Within r²SCAN, In solute at the (10-11)[1-210] symmetrical tilt grain boundary in hcp Ru (substitutional at a Ru site 2.3 Å from the GB plane, one solute per 0.66 nm²) (remark: this method missed its lab check) is found to have a ΔE_seg (bulk Ru substitutional reference, negative = exothermic segregation) of -0.28 eV.